LiHgO (space group C2/c), at 2.5 GPa; PBEsol+D3(BJ); theoretical band-gap energy: 1.42 eV